Computed values

Formula	Symmetry	System	Method	Remark	Result
gas-phase dissociative ionization e⁻ + Ni(OH)(dmamp) → Ni(OH)⁺ + dmamp + 2 e⁻	-	dmamp: 1-dimethylamino-2-methyl-2-propoxo	ωB97M-V//ωB97X-D3(BJ)	not checked against measurements	0 K thermochemical limit for the reaction 12.80 eV
Si2H6* → 2 SiH3* on acac-precovered Rh(211) (1.7 acac/nm²)	-	1.78 nm² cell, acac: acetylacetonate	RPBE//rev-vdW-DF2	not checked against measurements; it may split as it lands; an adsorbed state may be short-lived	reaction energy relative to isolated adsorbed species, without coadsorbate interactions -2.64 eV
low-cristobalite SiO2(101) (single-silanol coverage: 4.9 nm⁻²)	-	band of the torsion of OH bonded to Ta (the lower in wavenumber of 2 such; one mode per cell) at the reacting site before the step Ta-O-H* + HfCl4 → Ta-O-HfCl3* + HCl (earlier: TaCl5 binds at O-H and loses Cl as HCl, then H2O replaces the grafted group's Cl with OH, releasing HCl (four times)), 1.6 nm² cell	rev-vdW-DF2	not checked against measurements; less sure, as it couples to atoms that were held	out-of-plane IR intensity per cell 89 km/mol
Ru2Al3	I4/mmm	P trapped at a vacancy of Ru, P next to 4 Ru and 5 Al, one Al atom moved from its own site to a site of Ru, including the vacancy's formation, P taken from PH3 with release of H2, removed Ru referred to the pure element	r²SCAN+rVV10 on rescaled r²SCAN geometries	not checked against measurements	solution energy without ZPE correction 0.67 eV; zero-point-corrected dissolution energy (zero-point term from r²SCAN) 0.49 eV